Calculated properties

At the r2SCAN level, Nb at the Ba position in tetragonal BaTiO3 [P4mm] (remark: the perfect host is probably unstable at 0 K) shows a Bader charge of the Nb atom in charge state +3 of 2.78 e. At the r2SCAN+rVV10 level, Nb on Al's site in AlSb [F-43m] shows a Bader charge of the Nb atom in charge state +1 of 1.08 e, a Bader charge of the Nb atom in charge state 0 of 0.99 e, a Bader charge of the Nb atom in charge state -1 of 0.77 e and a Bader charge of the Nb atom in charge state -2 of 0.46 e.